{"formula": "orthorhombic VOF", "sg": "Pmn2₁", "xc": "r2SCAN+U", "crystallographic density D_x [g/cc]": 4.33, "energy relative to the most stable decomposition products [meV/atom]": -30, "experiment": "VOF (rutile, P42/mnm): density = 4.41 g/cm³ (X-ray density, X-ray cell)"}
{"formula": "YZnGaO4", "sg": "P31m", "xc": "r²SCAN", "crystallographic density D_x [g/cc]": 5.58, "energy relative to the most stable decomposition products [meV/atom]": 55, "E_coh [eV per atom]": 5.40}
{"formula": "orthorhombic V₃B₂O₆", "sg": "Pnnm", "xc": "r2SCAN+U", "crystallographic density D_x [g/cc]": 4.10, "energy relative to the most stable decomposition products [meV/atom]": 16}
{"formula": "tetragonal CdCaO₂", "sg": "P4/mmm", "xc": "r²SCAN", "crystallographic density D_x [g/cc]": 5.74, "energy relative to the most stable decomposition products [meV/atom]": 2, "E_coh [eV per atom]": 4.45}
{"formula": "Mg3VN2Se2", "sg": "Cmcm", "xc": "r2SCAN+rVV10", "crystallographic density D_x [g/cc]": 4.19, "energy relative to the most stable decomposition products [meV/atom]": 95, "E_coh [eV per atom]": 4.44, "electronic density of states at the Fermi level N(E_F) [per eV per atom]": 0.15}
{"formula": "rhombohedral AlCu₃O₆", "sg": "R3", "xc": "r²SCAN", "crystallographic density D_x [g/cc]": 5.66, "energy relative to the most stable decomposition products [meV/atom]": 77, "E_coh [eV per atom]": 4.45}
{"formula": "monoclinic Fe₃N₂S", "sg": "Cc", "xc": "r²SCAN", "crystallographic density D_x [g/cc]": 4.82, "energy relative to the most stable decomposition products [meV/atom]": 43, "E_coh [eV per atom]": 4.66}
{"formula": "orthorhombic MgTe₂I₆", "sg": "Fddd", "xc": "r2SCAN+rVV10", "crystallographic density D_x [g/cc]": 4.43, "energy relative to the most stable decomposition products [meV/atom]": 150, "E_coh [eV per atom]": 2.06}